DFT results

## In6MgLa5 in Immm, #71
DFT-r2SCAN results
bulk modulus B: 49 GPa

## Ti3PN in Cmcm
DFT-r2SCAN results
bare plasma frequency ωpl: 3.04 eV
root mean square (RMS) electron velocity on the Fermi surface: 3.33 ×10⁵ m/s
ρ·λ: 19.4 ×10⁻¹⁶ Ω m²
minimum plasma energy ħω_p: 2.23 eV
maximum Drude plasma frequency: 3.49 eV
ρλ product along the best axis: 14.6 ×10⁻¹⁶ Ω m²

## Mo2InO7F in P2/c, #13
DFT-r2SCAN results
E(VB) − E(VB−1): 0.00 eV

## C16H18OS in P-1, #2
r2SCAN+rVV10 results
computed smallest valence-to-conduction band separation at the same k-point: 3.91 eV

## AgCr(PO4)2 in P-1
r2SCAN+U results
net magnetization: 0.08 μB/atom

## ThNaKCl6 in P-31c, #163
r2SCAN+rVV10 results
mean atomic volume: 31.4 Å³/atom

## Ti4Y2Si3N3 in C2/c, #15
DFT-r2SCAN results
zz component of the Y electric-field-gradient tensor in its principal axis system: 1.30 ×10²¹ V/m²
η of the EFG at Y: 0.70

## MnAgSbCl6 in P-31c, #163
r2SCAN+U+rVV10 results
average Ag Bader charge: 0.67 e
average Mn Bader charge: 1.45 e
average Sb Bader charge: 1.69 e
average Cl Bader charge: -0.64 e

## NpGaLiCl6 in P42nm, #102
r2SCAN+U results
E_hull: 200 meV per atom
mass density: 3.45 g/cm^3

## GaRhCa2 in P21/m, #11
DFT-r2SCAN results
imaginary dielectric function ε2 (interband only) at 0.5 eV: 45
imaginary dielectric function ε2 (interband only) at 0.75 eV: 33
imaginary dielectric function ε2 (interband only) at 1 eV: 30
imaginary dielectric function ε2 (interband only) at 1.25 eV: 24
imaginary dielectric function ε2 (interband only) at 1.5 eV: 15
imaginary dielectric function ε2 (interband only) at 2 eV: 12

## C6H15NO8 in P21
r2SCAN+rVV10 results
mean atomic volume: 7.9 Å³/atom

## Re3Nb2Hf in P4/mmm, #123
DFT-r2SCAN results
abs(CQ) for Nb: 1.45 MHz
maximum niobium nuclear quadrupole resonance (NQR) frequency: 0.242 MHz